At the SevenNet-l3i5 (machine-learned potential) level, orthorhombic CaNiAl in Pbcm shows a bulk modulus B0 of 67 GPa.
According to rev-vdW-DF2, Pb substituting for Pt in A15 V3Pt (1 of 8 replaced) (remark: doubtful: it includes the strain energy of another functional's geometry) has a ΔE_sub of 3.33 eV.
According to r2SCAN, the neutral Ge vacancy (next to 2 Ge, 1 Mo and 5 Pt) in orthorhombic MoPt2Ge3 in Pmc21 (periodic cell with 24 atoms) has an electronic DOS in a window of about ±0.4 eV centered on the Fermi energy of 0.335 states/eV per atom.
According to LDA, the neutral Ti self-interstitial in tetragonal TiTe in P4/nmm (periodic cell with 32 atoms) has an electronic DOS in a window of about ±0.4 eV centered on the Fermi energy of 0.879 states/eV per atom.